First-principles data

At the HSE06 hybrid DFT level, InGaV2O8 (C2/m) (remark: doubtful: it includes the strain energy of another functional's geometry) shows a ΔH$_{mix}$ relative to InVO$_{4}$ (Cmcm) and GaVO$_{4}$ (Cmcm) of -0.389 meV/atom.